Calculated properties

r²SCAN gives P_{Si}–B_{Si} in beta-trisilicon tetranitride (charge 0, C1 symmetry, local vibrational mode: the 4th highest of 6, mostly of atoms other than the defect's P and B, in a phonon gap) (remark: its lab check passed, but had no case like this) a ν_harm of 786 1/cm, a harmonic LVM frequency for ¹⁰B instead of ¹¹B at the defect B site of 788 1/cm and a harmonic vibrational frequency with one ¹⁴N atom 1.61 Å from the defect's B replaced by ¹⁵N of 773 1/cm.